Calculated properties

Calculations on the reactant complex of the gas-phase protolysis ScBr2I + HI → ScBrI2 + HBr (singlet) with ωB97X-D3(BJ) yield a Sc-Br distance (bond that the reaction breaks) of 2.42 Å, a Sc-Br Mayer bond order (bond that the reaction breaks) of 1.09, a H-I distance (bond that the reaction breaks) of 1.62 Å, a H-I Mayer bond order (bond that the reaction breaks) of 0.96, a Sc-I distance (bond that the reaction forms) of 2.87 Å and a Sc-I Mayer bond order (bond that the reaction forms) of 0.48.
Calculations on a freestanding (011)-oriented Hf0.5Zr0.5O2 thin film 4 cation layers thick, cut from the ferroelectric orthorhombic Pca2_1 phase (polar axis c, Hf and Zr in alternate planes, with 3 H2O taken up on each face and 1 × (H⁺ taken off on the positive face and H⁺ added on the negative face) per 37 Å² cell) with HSE06 on r2SCAN+rVV10 geometries (remark: not checked against measurements; the bare film is only metastable) yield an energy change from the bare film (per cell, taking up H2O, negative if favorable) of -8.111 eV.
Calculations on the reaction Al(THF)* + THF(g) → Al(THF)2* at a top Al atom (originally bonded to 3 F and 3 O) on fluorinated α-Al2O3(0001) with 10.2×10¹⁴ F/cm² (in a rebuilt form of the surface, 1.37 nm² cell) with r2SCAN+rVV10 (remark: not checked against measurements; a state may be metastable; the surface has many rebuilt forms, and lower ones may exist) yield a reaction energy of the ligand's uptake of -0.51 eV.
Calculations on migration of the N interstitial in titanium (No. 194) (in the fastest direction, within the (001) plane) with r2SCAN + harmonic transition-state theory (remark: this method missed its lab check on diffusivities) yield a log10 of the diffusivity in m²/s (100 °C) of -39.1, a log10 of the diffusivity in m²/s (400 °C) of -24.2, a log10 of the diffusivity in m²/s (800 °C) of -17.2, an activation energy of diffusion (Arrhenius slope at 400 °C) of 2.49 eV and a log10 of the diffusion prefactor D0 in m²/s (400 °C) of -5.6.